Calculated properties

When an O atom (bonded to 3 In and 1 Ga; 2.77 Å from the defect) at an O vacancy holding one H (charge -1; as H on metal; the missing O was bonded to 2 In and 1 Ga; nearest metals Zn at 1.5 Å, In at 1.9 Å, Zn at 2.1 Å, Zn at 2.6 Å and Ga at 3.0 Å) in amorphous InGaZnO4 (cooled at 270 K/ps) is calculated with LAK on r2SCAN geometries (remark: such values missed their lab check; a learned potential made the glass; metals trap two of the electrons, and in HSE06 such forms are almost never as stable as charge +1; includes a lasting rearrangement of the glass), the quadrupole coupling C_Q of ¹⁷O is -1.60 MHz. When Si2Cl6 adsorbed on a full inhibitor layer of (dimethylamino)trimethylsilane (bound by SiMe3(NMe2) + H* → SiC3H9* + C2H7N; 0.7 per nm²) on methylated amorphous SiO2 (a model of SiOCH), with 2.8 Si-CH3 and 1.4 OH per nm² (1.45 nm² cell, gas at 10 Pa) is calculated with transition-state theory on ωB97M-V//r2SCAN+rVV10 (remark: not checked against measurements; one patch of a glass that a learned potential made; the slab may have a lower form; with estimated vibrations), the log10 of the equilibrium fractional coverage by the intact molecule, ignoring reactions (400 °C) is -9.5.